First-principles data

GeSnSSe3, ultrathin sheet, same cell size and shape as TiSnSSe3 by HSE (remark: doubtful) → ionization potential 6.3 eV
ordered WSe1.5S0.5, ultrathin sheet by WC → ionization potential 5.4 eV
In3GaTe4, sheet, -3% biaxial strain in its plane by PBE+D3(BJ) (remark: doubtful) → ionization potential 5.3 eV
CoCl2, ultrathin sheet, uniaxial Δa/a0 = +4% at fixed transverse dimensions, with a the shortest lattice vector by GGA-PBE → ionization potential 6.4 eV
ordered ZrSe1.75S0.25, ultrathin sheet by GGA-PBE → ionization potential 6.4 eV
GeBiScTe4, sheet by GGA-PBEsol (remark: doubtful) → ionization potential 5.7 eV
MoS2, ultrathin sheet by HSE → ionization potential 6.3 eV
WMoS2Te2, ultrathin sheet, strained +1% along both in-plane axes by HSE06@PBE → ionization potential 5.2 eV
ordered WS1.5Se0.5, ultrathin sheet, uniaxial Δa/a0 = +3% at fixed transverse dimensions, with a the shortest lattice vector by GGA-PBE (remark: doubtful) → ionization potential 5.4 eV
NiPtO4, ultrathin sheet, strained +1% along both in-plane axes by GGA-PBE → ionization potential 7.5 eV
WS2, ultrathin sheet, strained +0.8% along both in-plane axes by GGA-PBE → ionization potential 5.7 eV
SnI2, ultrathin sheet, same cell size and shape as PbI2 by GGA-PBEsol → ionization potential 5.9 eV
In6TeS5, ultrathin sheet, uniaxial ε = -0.75% along the shortest lattice translation by GGA-PBEsol (remark: doubtful) → ionization potential 6.3 eV
SnO2, sheet by LDA → ionization potential 9.0 eV
SnS2, ultrathin sheet by GGA-PBEsol → ionization potential 6.7 eV
V2MoO8, ultrathin sheet, uniaxial ε = +1% along the shortest lattice translation by r²SCAN (remark: doubtful) → ionization potential 8.7 eV
HgPSe2S, ultrathin sheet by GGA-PBEsol → ionization potential 5.8 eV
SnSSe, sheet, +3% biaxial strain in its plane by GGA-PBE (remark: doubtful) → ionization potential 6.4 eV
In5GaS6, ultrathin sheet by GGA-PBEsol (remark: doubtful) → ionization potential 6.4 eV
Hf3Se5S, ultrathin sheet by GGA-PBE → ionization potential 5.7 eV
Sn3S4Se2, ultrathin sheet, strained +0.5% along both in-plane axes by HSE06@PBE (remark: doubtful) → ionization potential 6.6 eV
GaSe, ultrathin sheet, strained +2.4% along both in-plane axes by GGA-PBE → ionization potential 5.7 eV
InS, ultrathin sheet, uniaxially strained in-plane by +0.8%, normal to a shortest lattice vector by PBEsol+D3(BJ) → ionization potential 6.2 eV
ordered WSe1.5Te0.5, ultrathin sheet, uniaxially strained in-plane by +0.75%, normal to a shortest lattice vector by GGA-PBE (remark: doubtful) → ionization potential 5.2 eV
MoW3Se6Te2, ultrathin sheet by GGA-PBEsol (remark: doubtful) → ionization potential 4.9 eV
ordered GeSe0.5Te0.5, ultrathin sheet, uniaxially strained in-plane by -2%, normal to a shortest lattice vector by rev-vdW-DF2 → ionization potential 4.5 eV
HfS2, ultrathin sheet by rSCAN → ionization potential 6.8 eV
ordered Sn0.5Ge0.5Se, ultrathin sheet, uniaxial ε = -1% along the shortest lattice translation by GGA-PBE (remark: doubtful: the k-points may have missed a band edge, or a crossing of bands) → ionization potential 4.7 eV
In3Se2S, ultrathin sheet, strained +1% along both in-plane axes by HSE06@PBE (remark: doubtful) → ionization potential 6.5 eV
ordered Hf0.5Zr0.5Se5, ultrathin sheet by r²SCAN+SOC → ionization potential 5.3 eV
SnSb2Te4, ultrathin sheet, strained +1.2% along both in-plane axes by r²SCAN → ionization potential 5.2 eV
MnBiSbTe4, ultrathin sheet by PBE+U → ionization potential 4.7 eV